When Eu2Ta2O7 [Cmcm, #63] is calculated with r²SCAN+U, the Curie Weiss temperature is 2.1 K.
We ran r²SCAN on Sr3FeN3 [Cmcm, #63] and found that its rms displacement at 298 K (Sr, a) is 0.094 Å, its rms displacement at 298 K (Sr, b) is 0.087 Å, its rms displacement at 298 K (Sr, c) is 0.085 Å, its rms displacement at 298 K (Fe, a) is 0.085 Å, its rms displacement at 298 K (Fe, b) is 0.072 Å and its rms displacement at 298 K (Fe, c) is 0.075 Å.
When a Ta dopant on a Hf site (TaHf) in baddeleyite-type HfO2 is calculated with r²SCAN with HSE06 band edges, the transition level below conduction band (0/-1) is 0.67 eV and the transition level below conduction band (-1/-2) is 0.02 eV.
When MgMoN2 [P6_3/mmc, #194] is calculated with HSE06+SOC, the undoped Seebeck coefficient (a, 600 K) is -31 μV/K, the undoped Seebeck coefficient (a, 900 K) is -29 μV/K and the undoped Seebeck coefficient (c, 600 K) is 1138 μV/K.
When Zr2Pt2Ge [P4/mbm, #127] is calculated with r²SCAN, the field gradient Vzz (Pt) is -16.4 ×10²¹ V/m² and the field gradient's asymmetry (Pt) is 0.91.
When CoAu2Zn5 [I4/mmm, #139] is calculated with r²SCAN, the field gradient Vzz (Au) is -4.72 ×10²¹ V/m² and the field gradient's asymmetry (Au) is 0.02.
We ran r²SCAN+SOC on ZrFe2SiC [Cmcm, #63] and found that its orbital moments (spins along b, Fe) is 0.052 μB and its orbital moments (spins along a, Fe) is 0.034 μB.
When a Mg-on-Ag antisite (MgAg) in Ag2MgGeO4 [I-4, #82] (2a site (0, 0, 0), in equilibrium with the host's decomposition products) is calculated with r²SCAN with HSE06 band edges (remark: further charges may be stable), the formation energy with Fermi level at valence band top (charge +1) is -0.47 eV.
We ran HSE06 on a P dopant on a W site (PW) in tungstenite (WS2) [P6_3/mmc, #194] (remark: further charges may be stable) and found that its zero phonon line (electron capture at charge 0) is 1.27 eV, its relaxation energy (electron capture at charge 0) is 0.04 eV, its emission peak if radiative (electron capture at charge 0) is 1.23 eV and its emission width at 300 K (electron capture at charge 0) is 0.11 eV.
When the 193Ir Mössbauer resonance in K4RhIr3Se8 [R-3m, #166] is calculated with r²SCAN, the quadrupole splitting (Ir) is 1.35 mm/s, the field gradient Vzz (Ir) is 8.67 ×10²¹ V/m² and the field gradient's asymmetry (Ir) is 0.19.
When a Cr dopant on a Nb site (CrNb) in BaNbSbO6 [P-31c, #163] is calculated with r²SCAN with HSE06 band edges, the transition level below conduction band (-1/-2) is 0.58 eV.
We ran r²SCAN with HSE06 band edges on a vanadium dopant on a Si site in Ba2Si3O8 [P2_1/c, #14] (at (0.15, 0.18, 0.39) on a 4e lattice site) and found that its transition level above valence band (+1/0) is 3.31 eV, its transition level below conduction band (+1/0) is 2.99 eV, its transition level above valence band (0/-1) is 4.85 eV and its transition level below conduction band (0/-1) is 1.45 eV.
When TiW (100) [bcc (100)] deposited on TiSi2 (010) [Cmcm] is calculated with r²SCAN+rVV10 (remark: the work of separation and contact potential missed their lab checks), the contact potential is -1.06 eV.
We ran r²SCAN on Ba6IrCu2 [Pnnm, #58] and found that its field gradient Vzz (Ir) is 2.07 ×10²¹ V/m², its field gradient's asymmetry (Ir) is 0.61, its quadrupole coupling size (Ir) is 40.8 MHz and its highest NQR line (Ir) is 21.6 MHz.
When TiCrNi6 [P-6m2, #187] is calculated with r²SCAN+SOC, the orbital moments (spins along c, Cr) is 0.011 μB and the orbital moments (spins along a, Cr) is 0.007 μB.
We ran r²SCAN with HSE06 band edges on a N-on-O antisite (NO) in Ti3O3N2 [Cmcm, #63] (4c site at fractional coordinates (0, 0.75, 0.25), chemical potentials from the compound's predicted decomposition products) and found that its formation energy with Fermi level in mid gap is 0.70 eV.